r²SCAN+rVV10 run on Rh_2 cluster adsorbed on a freestanding MoS₂ monolayer with a top-side S vacancy concentration of 1/16, lowest-energy 2D structure, lying flat finished: minimum Rh–Rh distance within the cluster = 2.35 Å, shortest distance to a surface S atom = 2.34 Å, cluster net charge from Bader analysis = 0.09 e, net spin magnetization of the cluster by Hirshfeld partitioning = 1.5 μB, adhesion energy of the cluster to the support, without cluster relaxation energy (positive = attractive) = 5.88 eV